With HSE06, we obtain for oxygen in an interstitial position (O$_{i}$) in β-Si$_3$N$_4$ (charge -1, spin 1/2, about Cs symmetry, nucleus: N with 3 Si at 1.74 to 1.75 Å, 2.5 Å from the atom with the most spin) (remark: this charge is never the stable one) a smallest-magnitude principal value of the ¹⁴N hyperfine tensor of 2.50 MHz, an intermediate-magnitude principal value of the ¹⁴N hyperfine tensor of 2.52 MHz, a ¹⁴N HFC tensor principal value of greatest magnitude of 13.6 MHz and a core polarisation term of the ¹⁴N isotropic HFCC of -3.46 MHz.